Computed values

* ZrNi₅As (P4/mmm, No. 123), neutral Ni-site vacancy (12-fold site), 28 atoms/cell: PBEsol+DMFT largest long-lived d-shell local moment in the paramagnetic state 0.051 μB, largest equal-time local magnetic moment of any d shell 1.030 μB
* NaCrF₆ (Fm3̄m, No. 225), (001) surface plane, d_slab = 4.1 Å: PBEsol+DMFT largest long-lived d-shell local moment in the paramagnetic state 1.089 μB, largest equal-time local magnetic moment of any d shell 1.722 μB
* BaMn₂Al₉ (P6/mmm, No. 191), Sn atom occupying an Al lattice site (2-fold site), x_Sn = 3.7%: PBEsol+DMFT largest long-lived d-shell local moment in the paramagnetic state 1.067 μB, largest equal-time local magnetic moment of any d shell 2.089 μB
* Ni₅Si (Cmmm, No. 65): PBEsol+DMFT largest long-lived d-shell local moment in the paramagnetic state 0.153 μB, largest equal-time local magnetic moment of any d shell 1.015 μB, quasiparticle mass renormalisation 1.654